Calculated properties

According to GGA-PBE, HfZr3C4 (Pm-3m) (-2.4% biaxial strain in the (110) plane) has a DOS near EF (about ±0.2 eV) of 0.142 states/eV per atom.

At the HSE level, the lead tin titanium oxide Pb2SnTiO6 (No. 123) (at 12 GPa) shows a calculated minimum direct band gap of 2.971 eV.

According to GFN1-xTB (tight binding), ordered Sn0.375Si0.125Ge0.5 (No. 156) (-1.2% biaxial strain in the (11-20) plane) has a total energy per atom referenced to zero strain of 2.428 meV per atom and a half-trace of the in-plane stress tensor (compression negative) of -1.196 GPa.

According to HSE, YScAl2O6 (P-3m1) (-2.4% biaxial strain in the (10-10) plane) has a calculated minimum direct band gap of 6.134 eV.

According to r²SCAN+rVV10, 4H-SnS2 (No. 186) has a cell volume per atom of 23.0 Å³/atom.

At the GFN1-xTB (tight binding) level, ordered Ge0.3125Si0.6875 (No. 6) (-1% biaxial strain in the (001) plane) (remark: doubtful: the gap is so narrow that the bands may be inverted) shows a hole eff. mass (directional harmonic avg.) of 0.254 m₀.

At the GGA-PBE level, Ni6PSn2 (No. 189) shows a calculated VBM–CBM gap of 0.00 eV.

According to r²SCAN+rVV10, the lead tin zirconium oxide Pb2SnZr3O9 (No. 164) (on the lattice of Pb2SnTi3O9) has an electron band mass of 0.25 m₀.